Computed values

HSE06 predicts that a Sn dopant on a Te site (Sn_Te) in ZnTe (remark: spin-orbit coupling matters here, and is left out) has a donor level (1+/0) above Ev of 0.43 eV, a donor ionization energy (1+/0) of 1.89 eV, an acceptor ionization energy (0/1−) of 0.97 eV, an acceptor level (0/1−) below Ec of 1.35 eV, a double acceptor level (1−/2−) above Ev of 1.52 eV and a double acceptor level (1−/2−) below Ec of 0.81 eV.
GGA-PBEsol gives N diffusion in fcc Rh (bulk) (remark: the same calculation in r2SCAN missed its lab check) an energy penalty for substitutional occupancy by N relative to its most stable state there of 1.64 eV and an interstitial nitrogen energy relative to the most stable nitrogen state there of 0.00 eV.
PBE0-D3(BJ) on r2SCAN+rVV10 geometries predicts that the reaction Si-O + H2 → Si-H + H-O of one molecule with one Si-O bond in silicon oxycarbide (amorphous, 9 at% C, 0 at% H, model formula Si42C10O64) (r(Si–O) = 1.68 Å, θ(Si–O–Si) = 125°, one bond selected for low E_product, attacked Si CN = 3 (O) + 1 (C), leaving O CN = 2 (Si)) (remark: not checked against measurements; the glass is a bond-switching model) has a pre-reaction complex (PRC) formation energy from the free gas molecule and the empty glass host of -0.15 eV.
r2SCAN+rVV10 predicts that polar Pca2₁ ZrO2 containing Gd on 6.25% of cation sites together with compensating O-site vacancies on 1.56% of O sites (film orientation (111), +2% biaxial strain, Zr30Gd2O63 simulation cell, one quasi-random structure) has a mean Bader charge on Gd atoms of 2.22 e, a mean Bader charge on Zr atoms of 2.69 e and a mean Bader charge on O atoms of -1.35 e.